hydroxylated (1̄11) surface of monoclinic HfO₂ with 2.3 terminal and 2.3 bridging OH groups per nm², C atom (bonded to 2 H, C and Ru; one of 2 alike) of intact adsorbed tricarbonyl(2,3-dimethylbutadiene)ruthenium, coverage 0.76 per nm²
functional: r2SCAN ΔSCF on r2SCAN+rVV10 geometries
remark: its lab check passed, but had no case like this
core-level C 1s binding energy (from the vacuum level of the adsorbate-free surface, calibrated to one measured line): 289.81 eV

clean (110) surface of molybdenum, C atom (in C10H24MoN3; bonded to 3 H and C; one of 6 alike) of reacted Mo(NtBu)2(NMe2)2 (split into C10H24MoN3 (on Mo) and C2H6N (on Mo)), coverage 0.65 per nm²
functional: RPBE ΔSCF on r2SCAN+rVV10 geometries
remark: its lab check passed, but had no case like this; other products may be lower
core-level C 1s binding energy (from the Fermi level, calibrated to one measured line): 284.81 eV

amorphous SiO₂ with 4.1 OH groups/nm², C atom (in a molecule with no bond to the surface; bonded to 2 H, C and S) of intact adsorbed HexSH, coverage 0.69 per nm²
functional: r2SCAN ΔSCF on r2SCAN+rVV10 geometries
remark: its lab check passed, but had no case like this; one small patch, and a learned potential made the glass; the surface is metastable, as it has a lower form
core-level C 1s binding energy (from the vacuum level of the adsorbate-free surface, calibrated to one measured line): 291.08 eV

clean RuAl(110), C atom (bonded to H and 2 C, and to Ru of the surface; one of 2 alike) of intact adsorbed CoCp2, coverage 1.00 per nm²
functional: r2SCAN ΔSCF on r2SCAN+rVV10 geometries
remark: its lab check passed, but had no case like this; partly dissociated, with a bond stretched by over 18%; at best metastable, as a reacted form is lower
core-level C 1s binding energy (from the Fermi level, calibrated to one measured line): 283.91 eV

Ru(0001) surface with a 1/4 ML p(2×2) oxygen adlayer in hcp hollow sites, C atom (bonded to 3 H and N; one of 3 alike) of intact adsorbed AlH3(NMe3), coverage 0.99 per nm²
functional: r2SCAN ΔSCF on r2SCAN+rVV10 geometries
remark: its lab check passed, but had no case like this; at best metastable, as a reacted form is lower; the hole is probably overscreened in this small cell
core-level C 1s binding energy (from the Fermi level, calibrated to one measured line): 285.75 eV

β-Si3N4(0001) with 6.0 NH2 and 6.0 NH per nm², C atom (in C8H10O2Ru; bonded to 2 H, C and Ru; one of 2 alike) of the adsorbed product of the step Ru(dmbd)(CO)3 → Ru(dmbd)(CO)2* + CO (dmbd = 2,3-dimethylbutadiene), coverage 0.67 per nm²
functional: PBEsol ΔSCF on r2SCAN+rVV10 geometries
remark: its lab check passed, but had no case like this; the product may have lower forms
core-level C 1s binding energy (from the vacuum level of the adsorbate-free surface, calibrated to one measured line): 287.87 eV

bare C54-phase TiSi₂(001), C atom (bonded to 3 H and C; one of 2 alike) of intact adsorbed iPrOH, coverage 0.64 per nm²
functional: RPBE ΔSCF on r2SCAN+rVV10 geometries
remark: its lab check passed, but had no case like this; the thin slab distorts; the surface is metastable, as it has a lower form; the hole is probably overscreened in this small cell
core-level C 1s binding energy (from the Fermi level, calibrated to one measured line): 286.12 eV

p(2×2) asymmetric-dimer reconstruction of clean Si(100), C atom (in C2F3O2; bonded to 3 F and C) of reacted CF3COOH (split into C2F3O2 (on Si) and H (on Si)), coverage 0.85 per nm²
functional: HSE06 ΔSCF on r2SCAN+rVV10 geometries
remark: other products may be lower; less sure, as electrons probably drifted into a level that the hole pulls down
core-level C 1s binding energy (from the vacuum level of the adsorbate-free surface, calibrated to one measured line): 296.75 eV

hydroxylated α-Al2O3(0001), with 15.3 bridging OH per nm², C atom (in C12H27HfO3; bonded to O and 3 C; one of 3 alike) of the adsorbed product of the step O-H* + Hf(OtBu)4 → O-Hf(OtBu)3* + tBuOH, coverage 0.73 per nm²
functional: PBEsol ΔSCF on r2SCAN+rVV10 geometries
remark: its lab check passed, but had no case like this; the product may have lower forms
core-level C 1s binding energy (from the vacuum level of the adsorbate-free surface, calibrated to one measured line): 290.60 eV